Calculated properties

formula & symmetry & system & theory & remark & result \\
\hline
La2PtPd2 & Immm & (001) surface, 8.0 Å film & r2SCAN meta-GGA & - & surface energy 1.38 J/m2 \\
Mo₆PtGa & Pm3̄ & neutral platinum vacancy, 32-atom simulation cell & r2SCAN meta-GGA & - & density of states within about 0.4 eV of the Fermi level 0.727 states/eV per atom \\
Ti₈CO₄ & P4̄m2 & neutral titanium vacancy (next to 3 O), 26-atom simulation cell, with respect to the elemental phases & PET-OMat-S (machine-learned potential) & - & formation energy 1.66 eV \\
double perovskite Y₂CoMnO₆ & - & (0 1 0) face, 8.3 Å thick film & HSE12s & - & magnetic moment 0.60 μB/atom \\
YAuGa₆ & P4/mmm & neutral gold vacancy, 32-atom simulation cell, with respect to the elemental phases & AM05 & doubtful: it includes the strain energy of another functional's geometry & formation energy 0.74 eV \\
MgScPt & Pnma & (0 0 1) face, 8.3 Å thick film & r2SCAN meta-GGA & - & surface energy 1.30 J/m2 \\
Zr₃SnN & Cmcm & carbon incorporated on the nitrogen sublattice, site fraction 1/6 & N12 & - & density of states within about 0.4 eV of the Fermi level 0.509 states/eV per atom \\
W₂Pt₄Ni₃ & C2/m & - & HISS+SOC & - & density of states within about 0.4 eV of the Fermi level 0.323 states/eV per atom \\
MgLaAg₂ & P6₃/mmc & gold incorporated on the silver sublattice, site fraction 1/16 & PET-OMAD-S (machine-learned potential) & - & substitution energy -1.09 eV \\
ordered In₀.₇₅Al₀.₂₅Sb₀.₂₅P₀.₅As₀.₂₅ & Ima2 & - & PET-OMAD-S+D3(BJ) (machine-learned potential) & - & formation energy -0.12 eV/atom \\
AuPS₂ & Pm & two-dimensional crystal, 3 ML & DFT-LDA & - & cleavage energy 0.27 J/m2 \\
HfIr₆Si₄ & P6̄m2 & - & r2SCAN meta-GGA & - & density of states within about 0.4 eV of the Fermi level 0.365 states/eV per atom \\
Au₇CdAg₂ & C2/m & - & PET-MAD-S 1.6 (machine-learned potential) & - & volume 17.9 Å³/atom \\
TaAu₅ & C2/m & (1 0 0) face, 6.0 Å thick film & HISS & - & calculated band gap 0.00 eV \\
TiNb & Pm3̄m & (1 1 0) face, 9.1 Å thick film & DFT-LDA & doubtful: it includes the strain energy of another functional's geometry & surface energy 2.21 J/m2 \\
KTl & P6₃/mmc & - & r2SCAN meta-GGA & - & lattice constant a 5.379 Å; lattice constant c 12.44 Å; density 5.187 g/cm³; mean distance to the nearest neighbour 3.392 Å; shortest distance between two atoms 3.106 Å \\
Cs₂MgSnTe₄ & I4̄2m & (1 0 0) face, 13.6 Å thick film & N12-SX & - & calculated band gap 2.23 eV \\
BaLaAgS₃ & C2/m & - & r²SCAN+D3(BJ) & - & calculated widest gap near the Fermi level 1.468 eV; calculated gap between filled and empty levels 1.468 eV \\
Fe₄Pt & I4/m & - & r2SCAN meta-GGA & - & lattice constant a 6.595 Å; lattice constant c 2.906 Å; density 11.00 g/cm³; mean distance to the nearest neighbour 2.515 Å; shortest distance between two atoms 2.493 Å \\
Ga₇BAs₄Sb₄ & P1 & neutral antisite arsenic on the antimony sublattice (site 2 of 4), 32-atom simulation cell, with respect to the elemental phases & SCAN+rVV10 & doubtful: it includes the strain energy of another functional's geometry & formation energy -0.34 eV \\
Sn₃Ge₅Si₄ & Pm & boron incorporated on the silicon sublattice (next to 3 Ge and 1 Si), dopant: B, 12.5% & DFT (PBEsol) & - & density of states within about 0.4 eV of the Fermi level 0.133 states/eV per atom \\
HfSnS₂Se₂ & P3m1 & antimony incorporated on the tin sublattice (next to 6 Se), site fraction 1/8 & r²SCAN+D3(BJ) & doubtful: the moment doesn't fit the electron count, so bands are partly filled on this k-mesh & net spin moment of the cell 0.588 μB; largest spin moment on one atom 0.086 μB \\
W₂Fe₃Al₂ & R3m & ruthenium incorporated on the iron sublattice (site 3 of 3), site fraction 1/12 & r2SCAN meta-GGA & - & lattice constant a 4.069 Å; lattice constant c 19.70 Å; mean distance from the doped site to its 14 nearest neighbours 2.688 Å; change in volume per atom 1.262 % \\
LaAl₃Ge₂ & P6₃/mmc & silicon incorporated on the aluminum sublattice (7-fold site), site fraction 1/18 & rev-vdW-DF2 & - & density of states within about 0.4 eV of the Fermi level 0.421 states/eV per atom \\
WMo₂S₃Se₃ & P3m1 & neutral selenium vacancy (site 2 of 3), 36-atom simulation cell & GW (G₀W₀@PBEsol) & - & calculated widest gap near the Fermi level 0.649 eV; calculated gap between filled and empty levels 0.649 eV \\
Cs5HBr4 & I4/mmm & (001) surface, 17.6 Å film & HISS+SOC & - & electron affinity 0.85 eV \\
RuNi₂Pt₃ & Amm2 & - & HSE06 hybrid DFT & - & magnetic moment 0.87 μB/atom \\
O1-nickel dioxide & - & zinc incorporated on the nickel sublattice, dopant: Zn, 16.7% & GW (G₀W₀@r²SCAN) & - & calculated widest gap near the Fermi level 0.866 eV; calculated gap between filled and empty levels 0.668 eV \\
dinickel silicide & Pmmn & neutral nickel vacancy (12-fold site), 36-atom simulation cell & DFT-LDA & - & density of states within about 0.4 eV of the Fermi level 0.453 states/eV per atom \\
HfTi₄MoSi₄ & P4/m & - & DFT (PBEsol) & - & formation energy -0.80 eV/atom \\
Mg₂YPd & Cmcm & gold incorporated on the palladium sublattice, site fraction 1/6 & PET-MAD-S 1.6 (machine-learned potential) & - & substitution energy -0.05 eV \\
Pd6AgSb & P4/mmm & neutral Sb-on-Ag antisite, 32-atom cell & DFT (PBEsol) & - & density of states within about 0.4 eV of the Fermi level 0.681 states/eV per atom \\